When Sb on P's site at the In core of the 90° Shockley partial in indium phosphide (space group No. 216) (Burgers vector 1/6⟨112⟩, line along ⟨110⟩, glide plane (111), core structure: glide set, with the double-period reconstruction, one defect per 16.7 Å of line) is calculated with HSE06 on r2SCAN geometries (remark: not checked against measurements; includes the potential of a charged line, which depends on the cell), the ε(+2/0) − E<sub>VBM</sub>,bulk at the core is 0.91 eV.